First-principles data

a-SiO<sub>2</sub> (4.1 OH/nm²), reaction O-[C3H9Si]* + MoO2Cl2 → O-MoOCl2(O[C3H9Si])* at a full inhibitor layer of (dimethylamino)trimethylsilane (bound by SiMe3(NMe2) + H* → SiC3H9* + C2H7N; 2.8 per nm²), 1.45 nm² cell, gas at 10 Pa | transition-state theory on r2SCAN+rVV10 (remark: not checked against measurements; an unconfirmed saddle; one patch of a glass that a learned potential made; the product can fall back, so it assumes a further step that takes 1 s; the slab has a lower form; with estimated vibrations) | common logarithm of the net per-site reaction rate in s⁻¹ at 250 °C, competition from other reactions ignored -11.0 | common logarithm of the net per-site reaction rate in s⁻¹ at 400 °C, competition from other reactions ignored -11.4 | common logarithm of the net per-site reaction rate in s⁻¹ at 550 °C, competition from other reactions ignored -11.8
non-crystalline Si<sub>3</sub>N<sub>4</sub> with 4.3 surface NH<sub>2</sub> and 4.3 surface NH per square nanometer, reaction N-H* + HfCp(NMe2)3 → N-Hf(C5H5)(NMe2)2* + HNMe2 (HfCp(NMe2)3 = (cyclopentadienyl)tris(dimethylamido)hafnium) at a full inhibitor layer of benzotriazole (bound by benzotriazole + NH2* → C6H4N3* + NH3; 3.4 per nm²), 1.16 nm² cell, gas at 10 Pa | transition-state theory on HSE06-D3(BJ)//r2SCAN+rVV10 (remark: not checked against measurements; from a constrained structure, not a true saddle; its edge-sharing tetrahedra may be unusually reactive; one patch of a glass that a learned potential made; the final products' energy is unknown; the slab has a lower form; with estimated vibrations) | common logarithm of the net per-site reaction rate in s⁻¹ at 150 °C, competition from other reactions ignored -63.9 | common logarithm of the net per-site reaction rate in s⁻¹ at 250 °C, competition from other reactions ignored -52.5 | common logarithm of the net per-site reaction rate in s⁻¹ at 350 °C, competition from other reactions ignored -44.7